Calculated properties

Q: What does ωB97M-V/SMD//B3LYP-D4 with no outer waters give for aqueous [Cd(NH2OH)2(H2O)5]²⁺ (distorted pentagonal bipyramidal, singlet, ligand bound by 1 O on N and 1 amine N, protonated at O on N and amine N; ligand, in any protonation state: hydroxylamine)?
A: The Wiberg bond order from Cd to the ligand's amine N is 0.18, the Wiberg bond order from Cd to the ligand's O on N is 0.08, the lowest Wiberg bond order from Cd to water is 0.06 and the highest Wiberg bond order from Cd to water is 0.11.